First-principles data

Compound, Space group, Case, Theory, Remark, Result
Pt/Ru(0001) (single adatom), -, -, DFT-PBEsol, the same calculation in r2SCAN+rVV10 missed its lab check on metal adatoms, Eb of the adatom relative to the free atom (negative = bound) -5.830 eV
"HF/In2O3(111) (bixbyite phase, coverage 10.1 nm⁻², clean starting surface)", -, lateral cell area of 1.78 nm², r²SCAN+rVV10, "a rebuilt layer, which a real surface needn't reach", "mean atoms-in-molecules (AIM) charge by Bader partitioning for added F with In coordination number 1 -0.77 e; mean bonded F-In interatomic distance, added F attached to 1 In 2.047 angstrom"
a-In–Ga–Zn–O with cation ratio In:Ga:Zn = 3:1:1, -, "In atom (neighbours O at 2.13, 2.14, 2.17, 2.19, 2.29 and 2.37 Å; nearest metal In at 3.32 Å; 3.05 Å from the defect) at interstitial H (charge +1; as a hydroxyl; nearest metals Zn at 2.5 Å, In at 2.7 Å, Zn at 2.7 Å, In at 2.8 Å and Zn at 2.8 Å)", HSE06 on r²SCAN geometries, "such values missed their lab check, which had only other elements; a learned potential made the glass", ¹¹⁵In quadrupole coupling C_Q (eQV_zz/h) 170 MHz; η (EFG) 0.78
"a-InGaZnO4 (low density, 5.53 g/cc)", -, "In atom (bonded to 6 O; 3.66 Å from the defect) at an O vacancy holding one H (charge -1; as H on metal; the missing O was bonded to 3 In and 1 Ga; nearest metals Ga at 1.9 Å, In at 2.6 Å, In at 2.7 Å, In at 3.1 Å and Ga at 3.2 Å)", DFT-r2SCAN, "such values missed their lab check, which had only other elements; a learned potential made the glass; metals trap two of the electrons, and in HSE06 such forms are almost never as stable as charge +1; includes a lasting rearrangement of the glass", ¹¹⁵In quadrupole coupling C_Q (eQV_zz/h) 248 MHz; η (EFG) 0.38
Mo1 Si2, "I4/mmm, tetragonal", "free-standing (110) nanofilm (thickness 1.13 nm), 5 monolayers, 300 K, transport along [1-1-1]", RPBE on rescaled r²SCAN geometries, not checked against measurements, ballistic-limit G/W (chemical potential shift Δμ = -0.2 eV) 5.64 G₀/nm; ballistic-limit G/W (chemical potential shift Δμ = -0.1 eV) 5.40 G₀/nm; ballistic-limit G/W (chemical potential shift Δμ = +0.1 eV) 5.58 G₀/nm; ballistic-limit G/W (chemical potential shift Δμ = +0.2 eV) 6.23 G₀/nm
"Al2O3(0001) (α phase, clean surface)", -, "C atom (bonded to 3 H and N; one of 3 alike) of intact adsorbed NMe3, 0.73 nm⁻² coverage", HSE06 ΔSCF on r²SCAN+rVV10 geometries, not checked against measurements, core-level C 1s binding-energy shift (relative to C bonded to 3 H and N in gaseous NMe3) 0.16 eV
wurtzite AlN, P63mc, "Cr on Al's site, in its lowest form at each charge", DFT-HSE06, not checked against measurements, "lowest principal elastic dipole moment at charge +1 and EF = Ev (positive sign: defect expands the lattice) -2.0 eV; middle of the three eigenvalues of the elastic dipole P, charge state q = +1, Fermi level pinned at the VBM, P > 0 for expansion -2.0 eV; largest principal elastic dipole component, q = +1, Fermi level referenced to and set at the VBM (positive sign for lattice dilation) 5.6 eV"
amorphous In-Ga-Zn oxide (In:Ga:Zn = 1:3:6), -, "O atom (bonded to 1 In, 1 Ga and 2 Zn at 1.85 to 2.12 Å), defect-free, quenched sample 2", r²SCAN with semicore states, such values missed their lab check; a learned potential made the glass, ¹⁷O NMR quadrupolar coupling parameter C_Q 2.21 MHz
aqueous cleavage of the Si-O bond of Si(OSi(OH)3)(OH)2-OSi(OH)3 (a cluster model of SiO2) by F⁻, -, "extra explicit waters: 3, etchant: 1 M, mechanism: associative", ωB97M-V/SMD//B3LYP-D4, this method missed its lab check, "relative Gibbs energy of the pre-reactive complex (25 °C, separated reactants as zero) -10.3 kJ/mol; G(TS1) − G(separated reactants) for Si–F formation at 25 °C 26.7 kJ/mol; ΔG(INT) vs. separated reactants (adduct, 25 °C) 4.5 kJ/mol; ΔG‡(TS2) with respect to the separated reactants for Si–O bond scission at 25 °C 42.4 kJ/mol; relative Gibbs energy of the post-reaction complex (25 °C, separated reactants as zero) 14.9 kJ/mol"
"amorphous C96H54 (a-C:H, [H] = 36 at.%)", -, "one N2 molecule, bottleneck of one supercell, 25-atom C ring, centered 1.52 Å from the nearest atom of the pristine host, shortest guest–host distance 2.10 Å for N···H", rev-vdW-DF2 on r²SCAN+rVV10 geometries, "not checked against measurements; the glass is a bond-switching model; for the intact gas, which may also react with the glass", "permeation energy barrier ΔE_perm (top of the easiest pathway through the glass, with the free gas as zero) 1.87 eV; bottleneck energy of the easiest diffusion path through the glass, relative to the most stable site 1.61 eV"
free pair of neutral lanthanum and mercury atoms, -, "ΔE = E_pair − ΣE_atom, lowest electronic state identified", scalar-relativistic CCSD(T), not checked against measurements, interaction energy at a separation of 1.6 Å 31.95 eV; interaction energy at a separation of 1.8 Å 15.60 eV; interaction energy at a separation of 2 Å 7.700 eV; interaction energy at a separation of 2.2 Å 3.715 eV; interaction energy at a separation of 2.4 Å 1.677 eV; interaction energy at a separation of 2.6 Å 0.671 eV
gaseous SiFCl, -, name: chlorofluorosilylene, ωB97M-V//ωB97X-D3(BJ), -, change in cation energy upon geometry optimization from the neutral structure -0.42 eV; energy of the relaxed anion relative to the anion at the neutral geometry -0.22 eV
free pair of neutral germanium and cesium atoms, -, "lowest state found, classical two-body scattering using the repulsive portion of V(R), COM collision energy", scalar-relativistic MP2, not checked against measurements, transport cross section at 100 eV 5.13 Å²; transport cross section at 300 eV 3.12 Å²
anatase TiO2, "I41/amd, tetragonal", "nitrogen-for-oxygen substitution, charge 0, spin 1/2, about C2v symmetry, nucleus: O with 3 Ti at 1.92 to 1.99 Å, 3.12 Å from the atom with the most spin, mean of 2 alike", r²SCAN on HSE06 geometries, "this charge is never the stable one; the sign means little, as η is near 1", e²qQ/h for ¹⁷O -0.94 MHz
α-cristobalite SiO2(101) with a single-silanol density of 4.9 nm⁻², -, "band of the Si-O stretch of OH bonded to Si (mixed with the bend of OH bonded to Si; motion of the slab's own bonds; 2 modes per cell) at the reacting site before the step Mo(CO)6 → Mo(CO)5* + CO, lateral cell size 1.6 nm²", DFT-PBEsol, such values missed their lab check in r2SCAN+rVV10, intensity-weighted centroid of the harmonic frequencies 892 cm⁻¹
gaseous Co(mmp)2, -, mmp: 1-methoxy-2-methyl-2-propoxo, ωB97M(2)//PBE0-D3(BJ), a ground state's spin is unsure, energy of the broken-symmetry doublet relative to the quartet -14.0 kJ/mol